Computed values

Hf2TiN2O [I4/mmm], at 8 GPa by PBEsol => density of states within about 0.2 eV of the Fermi level 0.445 states/eV per atom
trigonal AuBiSe2 [P3m1] by PBE+D3(BJ) => density of states within about 0.2 eV of the Fermi level 0.257 states/eV per atom, mean Fermi velocity 4.385 10⁵ m/s
rhombohedral CdHgSTe [R3m], pressure: 1 GPa by PBEsol => lowest optical phonon at the zone centre (negative if imaginary) 21.50 cm⁻¹
half-Heusler ZrPtSn by PBE0 => calculated band gap 1.97 eV
Hg4SSe2Te [P3m1] by PBEsol => lattice constant a 4.353 Å, lattice constant c 14.29 Å, density 7.932 g/cm³, mean distance to the nearest neighbour 2.635 Å
VNbS4, free-standing 2D crystal, +2% in-plane biaxial strain by LDA => mean distance to the nearest neighbour 2.366 Å, height between the outermost atoms 3.040 Å, shortest distance from V to its first shell of neighbours 2.344 Å, longest distance from V to its first shell of neighbours 2.364 Å
triclinic Sc8InGaAl2N12 [P-1] by PBE => lowest optical phonon at the zone centre (negative if imaginary) 117.1 cm⁻¹
rhombohedral ZnSiTe3 [R3c] by MACE-MPA-0 (machine-learned potential) => lowest optical phonon at the zone centre (negative if imaginary) 29.87 cm⁻¹
trigonal Hf2S2SeTe [P3m1] by r2SCAN (remark: doubtful: it includes the strain energy of another functional's geometry) => formation energy -1.29 eV/atom
Ga4Te2SeS [P3m1], P3m1 order with 12% unlike pairs by rSCAN => calculated band gap 0.65 eV
InBP2 [R3m], +1.2% biaxial strain in the (0001) plane by PET-MAD-S 1.6 (machine-learned potential) => energy relative to the unstrained cell 2.295 meV/atom, mean in-plane stress, positive in tension 1.730 GPa
monoclinic WMo3 [C2/m], biaxially strained by -0.5% in the (010) plane by PBEsol => density of states within about 0.2 eV of the Fermi level 0.562 states/eV per atom, energy relative to the unstrained cell 1.368 meV/atom, mean in-plane stress, positive in tension -2.511 GPa
trigonal Hf2SnSe6 [P-3m1] by PBE+D3(BJ) => density 7.060 g/cm³, mean distance to the nearest neighbour 2.687 Å, lattice constant a 3.756 Å, lattice constant c 18.28 Å, mean distance from the Sn site to its 6 nearest neighbours 2.706 Å
monoclinic InAl5 [C2/m] by SevenNet-l3i5 (machine-learned potential) => volume 18.5 Å³/atom
L10 AuCu, biaxially strained by +0.5% in the (001) plane by LDA (remark: doubtful) => mean Fermi velocity 9.542 10⁵ m/s, energy relative to the unstrained cell 0.465 meV/atom
TaSi2 [Fm-3m] by r2SCAN+rVV10 (remark: doubtful) => mean Fermi velocity 6.793 10⁵ m/s
orthorhombic CaAl2HfO6 [Pmma], Pmma chemical order, 67% hetero-pairs by PBE (remark: doubtful: it includes the strain energy of another functional's geometry) => energy relative to the Imm2 order 12.00 meV/atom
tetragonal SnSi3Ge4 [I-42m] by LDA (remark: doubtful: it includes the strain energy of another functional's geometry) => energy relative to the P-4m2 order -7.819 meV/atom
SiO2 [I41/amd] by CHGNet 0.3.0 (machine-learned potential) => energy relative to the P3221 structure 257.1 meV/atom
rhombohedral SnSi3 [R3m] by GFN1-xTB (tight binding) (remark: without LO-TO splitting) => highest zone-center phonon frequency 458 cm-1
tetragonal Ba3HfSn2O9 [P4/mmm] by mBJ => calculated band gap 2.64 eV
orthorhombic Ir2GeSi [Pmn21] by PET-OMat-S (machine-learned potential) => shear modulus (Hill average) 76.84 GPa, Young's modulus (Hill average) 203.2 GPa
tetragonal BaSrHf2O6 [P4/mmm] by MS2 (remark: doubtful: it includes the strain energy of another functional's geometry) => formation energy -3.55 eV/atom
Ti3Ni3Al2 [Pm], -1% uniaxial strain along [001] by PET-OMat-S (machine-learned potential) => volume 13.8 Å³/atom
cubic Sn [Ia-3] by PBEsol => density of states within about 0.2 eV of the Fermi level 0.310 states/eV per atom
cinnabar (HgS) [P3221] by LDA => elastic constant C13 31.49 GPa, elastic constant C33 72.42 GPa, elastic constant C44 23.60 GPa, Poisson's ratio (Hill average) 0.296, longitudinal speed of sound in a polycrystal 2.703 km/s, transverse speed of sound in a polycrystal 1.456 km/s; vs expt.: C13 = 8.66 GPa (cinnabar, single crystal), C33 = 50.92 GPa (cinnabar, single crystal), C44 = 21.4 GPa (α (cinnabar), single crystal, constant electric field), longitudinal speed of sound = 2.4 km/s (cinnabar), transverse speed of sound = 1.27 km/s (cinnabar)
tetragonal Cd2ZnTe3 [I-4m2], biaxially strained by -3% in the (001) plane, cell otherwise fixed by MACE-MPA-0 (machine-learned potential) => energy relative to the unstrained cell 16.39 meV/atom, mean in-plane stress, positive in tension -2.745 GPa
rhombohedral LaLuO3 [R-3c], pressure: 8 GPa by HSE06@PBE => calculated band gap 6.38 eV; vs expt.: LaLuO3 (perovskite, Pnma) at ambient pressure: optical gap = 5.6 eV
pyrargyrite (Ag3SbS3) by PBEsol => lattice constant a 10.64 Å, lattice constant c 9.116 Å, density 6.040 g/cm³, mean distance to the nearest neighbour 2.418 Å; vs expt.: a = 11.02, c = 8.73 Å (pyrargyrite), density = 5.89 g/cm³ (pyrargyrite, natural mineral, specific gravity)
cubic perovskite CaMoO3 [Pm-3m], on the lattice of SrMoO3 by PBEsol+U (remark: without LO-TO splitting) => highest zone-center phonon frequency 654 cm-1
monoclinic BiSbTe3 [Cm], pressure: 1 GPa by PBE+D3(BJ) (remark: doubtful) => density of states within about 0.2 eV of the Fermi level 0.068 states/eV per atom
YPb2TaO6 [Amm2], +4.5% uniaxial strain along [010], other dimensions held by PBE0 => calculated band gap 4.60 eV